orthorhombic PdAg5 in Cmmm, no. 65 by r2SCAN meta-GGA -> shear modulus 34.2 GPa, Young's modulus 93.4 GPa, Poisson ratio 0.36, density 10.6 g/cm³, hydrostatic bulk modulus 114 GPa, universal anisotropy index 1.4
hexagonal Cu2HfGa in P6_3/mmc, no. 194 by r2SCAN meta-GGA -> shear modulus 68.3 GPa, Young's modulus 178 GPa, Poisson ratio 0.30, density 10.5 g/cm³, hydrostatic bulk modulus 148 GPa, universal anisotropy index 0.04